DFT results

According to r2SCAN+rVV10 with HSE06 band edges, P-3m1 Ni2In3(10-10) on F-43m TiCoSb(110) (remark: this method failed a lab check: a barrier's change between two metals on one substrate) has an n-SBH of 0.656 eV and a p-SBH of 0.744 eV.
At the r2SCAN+rVV10 with HSE06 band edges level, Pm-3m ScAl3(110) on R-3m RbDyS2(10-14) (remark: this method failed a lab check: a barrier's change between two metals on one substrate; 4f levels left out) shows an n-SBH of 0.499 eV and a p-SBH of 2.64 eV.
According to r2SCAN+rVV10 with HSE06 band edges, the CaTiO3(001)/Rh(001) interface has an n-SBH of 0.589 eV.
According to r2SCAN with hybrid band edges, a Ta0.8Zr0.2O2.4 gate dielectric on 4H-SiC (remark: a learned potential made the glass; this method failed a lab check: barrier for electrons) has a conduction band lineup (Ta0.8Zr0.2O2.4 measured from 4H-SiC) of 0.389 eV.
At the r2SCAN+rVV10 with HSE06 band edges level, a Pt3Sn(111) contact to 1L-HfS2 (remark: this method failed a lab check: a barrier's change between two contacts, against spectra) shows an n-SBH of 0.467 eV and a p-SBH of 1.59 eV.
At the r2SCAN+rVV10 with HSE06 band edges level, a HfB2(0001) contact on ilmenite-type CaSnO3(01-12), coincidence cell 2 (remark: this method failed a lab check: a barrier's change between two metals on one substrate) shows an n-SBH of 0.921 eV and a p-SBH of 3.88 eV.
According to r2SCAN+rVV10 with HSE06 band edges, a NiSi2(110) contact to 1L-WSi2N4 (remark: this method failed a lab check: a barrier's change between two contacts, against spectra) has an n-SBH of 1.56 eV and a p-SBH of 1.13 eV.
At the r2SCAN+rVV10 with HSE06 band edges level, a Pd3Te2(010) contact on Lu2SiO5(11-1) (remark: this method failed a lab check: a barrier's change between two metals on one substrate) shows an n-SBH of 3.09 eV and a p-SBH of 3.43 eV.
At the r2SCAN+rVV10 with HSE06 band edges level, monolayer MoSi2N4 on Y(0001) (remark: this method failed a lab check: a barrier's change between two contacts, against spectra) shows an n-SBH of -0.130 eV and a p-SBH of 2.51 eV.
At the r2SCAN with HSE06 band edges level, the interface between WC and Ge(110) (remark: this method failed a lab check: a barrier's change between two nitrides or other such compounds on Si or Ge) shows an n-SBH of 0.456 eV and a p-SBH of 0.196 eV.
At the r2SCAN+rVV10 with HSE06 band edges level, an Al(110) contact on GdScO3(001) (remark: this method failed a lab check: a barrier's change between two metals on one substrate; 4f levels left out) shows an n-SBH of 3.08 eV and a p-SBH of 3.20 eV.
According to r2SCAN with HSE06 band edges, the interface between Gd3Si5 and SiGe(110) (remark: 4f levels left out) has an n-SBH of 0.888 eV and a p-SBH of 0.146 eV.
At the r2SCAN+rVV10 with HSE06 band edges level, Pd(111) on LaAlO3(11−20) (rhombohedral perovskite structure) shows an n-SBH of 2.26 eV.
According to r2SCAN+rVV10 with HSE06 band edges, a Zr2InN(0001) contact on Li3N(11-20) (remark: this method failed a lab check: a barrier's change between two metals on one substrate) has an n-SBH of 0.462 eV and a p-SBH of 1.55 eV.
According to r2SCAN with hybrid band edges, amorphous Ta0.9Nb0.1O2.5 on GaN (remark: a learned potential made the glass; this method failed a lab check: barrier for electrons) has a conduction band lineup (Ta0.9Nb0.1O2.5 measured from GaN) of 1.04 eV.
According to r2SCAN+rVV10 with HSE06 band edges, a TbHg(110) contact on C-type Pr2O3(110) (remark: this method failed a lab check: a barrier's change between two metals on one substrate; 4f levels left out) has an n-SBH of 0.609 eV and a p-SBH of 4.44 eV.